Calculated properties

According to r2SCAN+rVV10, the (110) surface of Mo (space group Im-3m) (13.4 Å film) (remark: doubtful: it includes the strain energy of another functional's geometry) has a γ_surf of 3.4 J/m^2. Experiment gives Mo (bcc, Im-3m) a mean surface energy of 2.2 J/m².